Calculated properties

[r²SCAN+rVV10] free-standing (-101) slab of monoclinic (P21/c) ZrO2 with 12 cation layers, pristine surface (remark: not checked against measurements): mean QTAIM charge of the cations in cation plane 1 from the surface (top and bottom averaged) = 2.59 e, mean QTAIM charge of the cations in cation plane 2 from the surface (top and bottom averaged) = 2.66 e, mean QTAIM charge of the cations in cation plane 3 from the surface (top and bottom averaged) = 2.67 e, mean QTAIM charge of the cations in cation plane 4 from the surface (top and bottom averaged) = 2.68 e, mean QTAIM charge of the cations in cation plane 5 from the surface (top and bottom averaged) = 2.67 e, mean QTAIM charge of the cations in cation plane 6 from the surface (top and bottom averaged) = 2.67 e
[r²SCAN+rVV10] three-layer MoS2/WS2/MoS2 vdW heterostack with stacking order AbA-BcB-CbC (lowest layer first), stacking sequence read from the bottom up, capital letters denote anions, lattice-matched by strain (remark: not checked against measurements): interplanar spacing across the van der Waals gap between layers 1 and 2 from the bottom = 3.116 Å, interplanar spacing across the van der Waals gap between layers 2 and 3 from the bottom = 3.126 Å